Computed values

We ran SevenNet-l3i5 (machine-learned potential) on Na3PTe4 (I-43m) and found that its polycrystalline P-wave velocity is 2.244 km/s, its speed of sound (shear waves, polycrystal) is 0.831 km/s and its Debye temperature from elastic constants is 89.67 K.
We ran r2SCAN on Sc2InN3 (C2/m) and found that its formation energy from the elements is -1.4 eV per atom.
When CoSF (P3m1) is calculated with rVV10 (remark: without LO-TO splitting), the highest Γ-point phonon frequency is 461 1/cm.
When BiNO2F6 (Cmmm) (under an applied pressure of 1.5 GPa) is calculated with HSE06+D3, the softest optical mode frequency at q = 0 (negative if unstable) is -38.01 1/cm.
When PbHg2ZnS4 (I-42m) is calculated with HSE06, the softest optical mode frequency at q = 0 (negative if unstable) is 24.51 1/cm.
We ran HSE06 on ordered Sc0.5Ga0.5N (P2/m) ((100)-plane biaxial strain: -1.2%) and found that its calculated minimum vertical band gap is 2.529 eV, its strain energy Es is 4.592 meV per atom and its mean in-plane stress σ∥ (positive = tensile) is -6.032 GPa.
We ran PET-MAD-S 1.6 (machine-learned potential) on In2Ga2Sb3As (P3m1) ((0001)-plane biaxial strain: -1.5%) and found that its V/N is 30 A^3/atom.
We ran HSE06 on VNb3 (Fm-3m) (remark: doubtful: it includes the strain energy of another functional's geometry) and found that its formation energy from the elements is 0.1 eV per atom.
When MgBeZn4Se2Te4 (Cm) is calculated with HSE06, the V/N is 26 A^3/atom.
When ZrS3 (P21/m) (+2% uniaxial strain along [100]) is calculated with revM11, the calculated VBM–CBM gap is 6.9 eV. Experiment gives unstrained ZrS3 (monoclinic, P21/m) an optical gap of 2.17 eV (single crystal, optical transmission).
When IF3 (Cmc21) is calculated with rVV10, the V/N is 17 A^3/atom.
We ran PET-OMAD-S (machine-learned potential) on LaAgCdAs2 (P3m1) and found that its Voigt–Reuss–Hill shear modulus is 24.15 GPa, its E_VRH is 64.82 GPa, its elastic tensor component C11 is 118.0 GPa, its elastic tensor component C12 is 50.34 GPa, its elastic tensor component C13 is 44.52 GPa and its elastic tensor component C33 is 102.6 GPa.
When SrCaY2Au4Zn4 (C2/m) ((001)-plane biaxial strain: +1.2%) is calculated with r2SCAN, the maximum first-shell bond length around zinc is 2.627 Å and the perpendicular strain ε⊥ along the (001) normal is -1.125 %.
When La4Se3SCl4 (Pm) (-1.2% biaxial strain in the (001) plane) is calculated with r2SCAN, the softest optical mode frequency at q = 0 (negative if unstable) is 59.44 1/cm, the average ε∞ is 6.193 and the orientationally averaged refractive index in the long-wavelength limit is 2.489.
When In2GaAs3 (I-4m2) is calculated with HSEsol, the calculated VBM–CBM gap is 0.4 eV.
We ran r2SCAN+D3(BJ) on Sn3S4Se2 (C2/m) (-1.5% uniaxial strain along [010]) (remark: without LO-TO splitting) and found that its highest Γ-point phonon frequency is 331 1/cm.
When AcAg2BSeS3 (P1) is calculated with PBEsol, the formation energy from the elements is -0.9 eV per atom.
When rhombohedral KNbO3 (R3m) (+1.5% uniaxial strain along [1-100]) is calculated with HSE06, the calculated minimum vertical band gap is 4.390 eV.
We ran rSCAN on Hg2Sn2Bi3As (C2) (remark: doubtful: it includes the strain energy of another functional's geometry) and found that its formation energy from the elements is 0.1 eV per atom.
When PrOF (P4/nmm) is calculated with HSE06, the magnetic moment per atom is 0.7 Bohr magnetons per atom.
We ran PBEsol on BiInS3 (P21/m) and found that its average distance between Bi and its 6 nearest neighbours is 2.823 Å.
We ran PBEsol on Mg5Au (P4/mmm) and found that its formation energy from the elements is -0.2 eV per atom.
When Mn2CoIn (F-43m) is calculated with r2SCAN (remark: not the ground state), the near-Fermi-level density of states (DOS, window half-width ≈ 0.2 eV) is 0.792 states/eV per atom, the average vF is 3.140 10⁵ m/s, the spin polarisation near the Fermi level is -50.61 % and the maximum local spin moment is 3.809 Bohr magnetons.
When CdHgZn4S4Se2 (Cm) is calculated with PBEsol (remark: doubtful), the total (electronic + ionic) dielectric constant is 11.